DFT results

Crystal & Symmetry & Case & Functional & Theoretical energy band gap [eV] \\
\hline
monoclinic AgVF6 & No. 11 & without spin polarization & r2SCAN meta-GGA & 1.10 \\
rhombohedral BaIn2Te2 & No. 166 & - & HSE06 hybrid DFT & 0.92 \\
triclinic Ag7RhC32N24 & No. 1 & - & r²SCAN+D4 & 2.51 \\
cubic Ba4AgTa3O12 & No. 229 & - & r2SCAN meta-GGA & 1.18 \\